| Formula | Space group | Case | Method | Surface energy [J/m^2] |
|---|---|---|---|---|
| orthorhombic AlFe2B2 | Cmmm | (100) surface plane, 4.3 Å thick layer | PET-OMat-S (machine-learned potential) | 2.86 |